Computed values

Calculations on a sheet of 2H-SSeW [P63mc] (1-layer) with DFT (r2SCAN) (remark: doubtful) yield an E_vac − E_VBM of 5.29 eV.

In the lab, Bi2Te3 (R-3m) shows an ionisation energy of 5.3 eV (photoemission threshold). With DFT (r2SCAN), we obtain for a sheet of Bi2Te3 [R-3m] (1-layer) an E_vac − E_VBM of 5.57 eV.

Calculations on a sheet of Cu2WS4 with DFT (r2SCAN) yield an E_vac − E_VBM of 5.86 eV.

Calculations on the (11-20) surface plane of N2SiZn [P3m1] (slab thickness = 4.6 Å) with PBEsol+D3(BJ) yield an E_vac − E_VBM of 5.61 eV.